Calculated properties

compound  system  functional  result
gaseous BCl3(C2H4)  -  PBE0-D3(BJ)  molecular dipole 0.33 D; E_HOMO -8.05 eV; computed HOMO-LUMO energy gap 6.41 eV; ZPE 156.6 kJ/mol; S⦵(298 K) 407 J/(mol K); strongest IR band position (harmonic) 970 cm⁻¹
gaseous NbCl5  -  ωB97X-D3(BJ)  μ_tot 0.02 D
gaseous MoF4(OH)  name: tetrafluoro(hydroxo)molybdenum  ωB97M-V without VV10//ωB97X-D3(BJ)  μ_tot 1.43 D
isolated neutral P–Ag atom pair  lowest electronic state found, positive when Ag carries the partial positive charge  scalar-relativistic r²SCAN  dipole at 0.25 Å internuclear separation -1.14 D; dipole at 0.3 Å internuclear separation -0.93 D; dipole at 0.35 Å internuclear separation -1.21 D; dipole at 0.4 Å internuclear separation -1.19 D; dipole at 0.45 Å internuclear separation -0.76 D; dipole at 0.5 Å internuclear separation -0.10 D
gaseous Si(CH3)3(N(CH3)2)  -  PBE0-D3(BJ)  magnitude of the electric dipole moment, μ 0.19 D; E_HOMO -6.03 eV; computed HOMO–LUMO energy gap 5.78 eV; zero-point energy 507.0 kJ/mol; standard absolute entropy, 298 K 431 J/(mol K)
gaseous Ca(triaz)2  triaz: 1,3-diisopropyltriazenido  PBE0-D3(BJ)  molecular dipole 0.02 D; E_HOMO -5.90 eV; computed HOMO-LUMO energy gap 5.39 eV; ZPE 1067.3 kJ/mol; S⦵(298 K) 715 J/(mol K); strongest IR band position (harmonic) 1418 cm⁻¹
gaseous InClBr  name: bromochloroindium  ωB97M-V without VV10//ωB97X-D3(BJ)  μ_tot 2.46 D
gaseous MoO2F  -  PBE0-D3(BJ)  magnitude of the electric dipole moment, μ 2.03 D; E_HOMO -7.60 eV; computed HOMO–LUMO energy gap 3.88 eV; zero-point energy 20.8 kJ/mol; standard absolute entropy, 298 K 308 J/(mol K)
gaseous Sn(C10H21N2)(hmds) (C10H21N2 has SMILES CC(C)(C)N=CC[N-]C(C)(C)C)  from the crystal with space group P-1, 2 formula units per primitive cell, an ordered model of a disordered crystal  rev-vdW-DF2  total dipole moment μ_tot 4.97 D; mean Sn-N bond length 2.227 Å
gaseous BFCl2  -  PBE0-D3(BJ)  molecular dipole 0.29 D; E_HOMO -9.45 eV; computed HOMO-LUMO energy gap 8.34 eV; ZPE 24.3 kJ/mol; S⦵(298 K) 287 J/(mol K); strongest IR band position (harmonic) 1005 cm⁻¹
isolated neutral Na–Cd atom pair  lowest electronic state found, positive when Cd carries the partial positive charge  scalar-relativistic r²SCAN  dipole at 1.8 Å internuclear separation 0.25 D; dipole at 2 Å internuclear separation -0.06 D; dipole at 2.2 Å internuclear separation -0.39 D; dipole at 2.4 Å internuclear separation -0.68 D; dipole at 2.6 Å internuclear separation -0.91 D; dipole at 2.8 Å internuclear separation -1.08 D
gaseous Al2(C5H8N3)2(Me)4 (C5H8N3 has SMILES C1CN2CC[N-]C2=N1)  from the crystal with space group P-1, 2 formula units per primitive cell, an ordered model of a disordered crystal  rev-vdW-DF2  total dipole moment μ_tot 5.08 D; mean Al-N bond length 1.932 Å; mean Al-C bond length 1.981 Å